DFT results

CuAu-I-type PtMn, ruthenium substituting for manganese (Ru_Mn), 1 out of 16
functional: PBEsol
substitutional energy: 1.12 eV

Ti3Ni2Au3 (No. 189), hafnium substituting for titanium (Hf_Ti), 1 out of 9
functional: PBEsol
substitutional energy: -0.30 eV